| formula | system | method | remark | depth of the (+1/-1) level below the conduction band edge with each charge state at its most stable site and only the hydride counted at -1 [eV] |
|---|---|---|---|---|
| H_i in a melt-quenched a-InGaZnO4 model, dT/dt = -3 K/ps during the quench | independent structural model 4 with 168 atoms | r2SCAN | a learned potential made the glass; not checked against measurements; the RPA puts such levels lower in energy | -1.10 |